Crystal  Space group  Case  Theory  Remark  Result
SiO2 on the polar faces of 4H-SiC  -  Si atom (bonded to 4 C at 1.81 to 1.90 Å; bonded to the added C; 5.8 Å into the 4H-SiC from the interface at the Si face (0001) of 4H-SiC) at interstitial C (charge -2; 6.6 Å into the 4H-SiC from the interface at the Si face (0001) of 4H-SiC) in a stack  HSE06 ΔSCF  atoms' shifts narrowly missed their lab check; one small model of the interface; the frozen core made Si's shifts 12% too large in test molecules  Si 2p XPS chemical shift from the mean binding energy in the defect-free 4H-SiC interior -1.11 eV
β-Si3N4  -  hafnium substitutional on silicon complexed with the nitrogen vacancy (Hf(Si)–V(N)), charge -1, on the N site with 3 Si at 1.73 Å, atom: Si with 3 N at 1.78 to 1.81 Å, 1.7 Å from the defect  r2SCAN ΔSCF  such values missed their lab check; the frozen core may make Si's shifts 10 to 20% too large  ΔBE(Si 2p) vs. defect-free bulk -2.03 eV; initial-state component of the silicon 2p XPS chemical shift, referenced to the defect-free host -1.63 eV; final-state relaxation contribution to the Si 2p BE shift from the perfect-lattice value -0.40 eV
HfSiO4/Si(001)  -  Si atom (bonded to 3 O at 1.62 to 1.65 Å and 1 Si at 2.39 Å; 1.2 Å from the defect's centre; 6.1 Å into the amorphous HfSiO4 from the interface) at an O vacancy (charge 0; 5.7 Å into the amorphous HfSiO4 from the interface) in a stack  PBEsol ΔSCF on HSE06 geometries  atoms' shifts narrowly missed their lab check; one small model of the interface; the frozen core made Si's shifts 12% too large in test molecules  change in the same atom's Si 2p binding energy on introducing the defect -0.52 eV; initial-state Si 2p binding energy shift relative to the same atom in the defect-free structure -0.10 eV; contribution of final-state screening to the silicon 2p XPS shift compared with the same atom without the defect -0.42 eV
cubic Y2O3  Ia-3  Si on Y's site next to Zr on Y's site, charge -2, on the Y site with 6 O at 2.25 to 2.33 Å and the Y site with 6 O at 2.28 Å, atom: Si with 2 O at 1.77 to 1.81 Å, part of the defect  r2SCAN ΔSCF  such values missed their lab check; the frozen core may make Si's shifts 10 to 20% too large  Si 2p BE shift referenced to the silicon-on-yttrium defect with charge +1 -4.22 eV; initial-state Si 2p binding-energy shift with respect to the Si_Y defect with charge +1 -3.09 eV; core-hole screening contribution to the Si 2p binding-energy shift with respect to substitutional Si_Y with charge +1 -1.13 eV
ZrO2/SiO2 bilayer on (001) silicon  -  Si atom (bonded to 2 O at 1.63 to 1.64 Å and 2 Si at 2.32 to 2.36 Å; 5.8 Å from the defect's centre; 0.5 Å into the Si from the Si/SiO2 interface at the channel's upper face) at interstitial H (charge -1; 2.8 Å into the amorphous SiO2 from the Si/SiO2 interface at the channel's upper face) in a stack  r2SCAN ΔSCF on HSE06 geometries  atoms' shifts narrowly missed their lab check; one small model of the interface; atoms move off their sites; the frozen core made Si's shifts 12% too large in test molecules  Si 2p core-level shift relative to the mean binding energy inside defect-free Si 1.65 eV
structural model 3 of SiO2 on (001)-oriented Si  -  Si atom (bonded to 3 O at 1.63 to 1.64 Å and 1 Si at 2.32 Å; bonded to the added O; 0.3 Å into the Si from the interface) at a regular Si-Si bond with added O (charge 0; 1.5 Å into the Si from the interface) in a stack  HSE06 ΔSCF  atoms' shifts narrowly missed their lab check; one small model of the interface; the frozen core made Si's shifts 12% too large in test molecules  Si 2p core-level shift relative to the mean binding energy inside defect-free Si 2.65 eV
h-BN  P63/mmc  oxygen substitutional on nitrogen complexed with a silicon substitutional on boron (O(N)–Si(B)), at the measured lattice, charge -2, atom: Si with 2 N at 1.79 to 1.86 Å and 2 B at 2.09 to 2.12 Å, part of the defect  r2SCAN ΔSCF  such values missed their lab check; the frozen core may make Si's shifts 10 to 20% too large  Si 2p BE shift referenced to the silicon-on-boron defect with charge +1 -4.59 eV; initial-state Si 2p binding-energy shift with respect to the Si_B defect with charge +1 -4.13 eV; core-hole screening contribution to the Si 2p binding-energy shift with respect to substitutional Si_B with charge +1 -0.46 eV
diamond cubic Si  Fd-3m  substitutional sulfur atom complexed with interstitial nickel (S(Si)–Ni(i)), charge 0, atom: Si with 1 Ni at 2.29 Å, 3 Si at 2.35 to 2.40 Å and 1 S at 2.37 Å, 2.3 Å from the defect  r2SCAN ΔSCF  such values missed their lab check; one k-point can split like atoms by about 0.3 eV; the frozen core may make Si's shifts 10 to 20% too large  ΔBE(Si 2p) vs. defect-free bulk 0.61 eV; initial-state component of the silicon 2p XPS chemical shift, referenced to the defect-free host 0.68 eV; final-state relaxation contribution to the Si 2p BE shift from the perfect-lattice value -0.07 eV
amorphous SiO2 sandwiched between Mo(110) electrodes with 1.8 additional O atoms/nm²  -  Si atom (bonded to 3 O at 1.65 to 1.71 Å and 1 C at 1.84 Å; bonded to the added C; 3.0 Å into the amorphous SiO2 from the electrode's outer plane) at C on O's site (1.4 Å outside the electrode's outer plane) in a stack  PBEsol ΔSCF on r2SCAN geometries  atoms' shifts narrowly missed their lab check; one small model of the interface; the stack has a lower, rebuilt form; the frozen core made Si's shifts 12% too large in test molecules  change in the same atom's Si 2p binding energy on introducing the defect -0.85 eV; initial-state Si 2p binding energy shift relative to the same atom in the defect-free structure -0.37 eV; contribution of final-state screening to the silicon 2p XPS shift compared with the same atom without the defect -0.48 eV
4H-SiC  -  silver substitutional on silicon (Ag(Si)), 4H polytype, charge -3, on the Si site with 4 C at 1.88 to 1.89 Å, atom: Si with 4 C at 1.79 to 1.91 Å, 3.2 Å from the defect  r2SCAN ΔSCF  such values missed their lab check; the frozen core may make Si's shifts 10 to 20% too large  ΔEB(Si 2p) relative to the same site in the perfect lattice -1.45 eV; Si 2p XPS chemical shift vs. the mean of all silicon sites in the defect-free crystal -1.43 eV; initial-state contribution to the Si 2p core-level shift relative to the same site in the perfect crystal -1.42 eV; final-state contribution to the Si 2p core-level shift relative to the same site in the perfect crystal -0.03 eV
HfO2/SiO2/strained-Si0.75Ge0.25(001) stack (Si in-plane lattice parameter)  -  Si atom (bonded to 2 O at 1.59 to 1.62 Å, 1 Ge at 2.37 Å and 1 Si at 2.37 Å; bonded to the added O; 0.4 Å into the Si0.75Ge0.25 from the Si0.75Ge0.25/SiO2 interface at the channel's upper face) at a Si dangling bond (backed by one Ge, one O and one Si) with added O (charge -1; 0.3 Å into the amorphous SiO2 from the Si0.75Ge0.25/SiO2 interface at the channel's upper face) in a stack  PBEsol ΔSCF on HSE06 geometries  atoms' shifts narrowly missed their lab check; one small model of the interface; the alloy is an ordered stand-in; the frozen core made Si's shifts 12% too large in test molecules  Si 2p XPS chemical shift relative to the average binding energy inside defect-free Si0.75Ge0.25 1.06 eV; silicon 2p chemical shift excluding final-state screening, referred to the average photoemission line inside the Si0.75Ge0.25 without the defect 0.34 eV; screening part of ΔBE(Si 2p) vs. avg. BE inside defect-free Si0.75Ge0.25 0.72 eV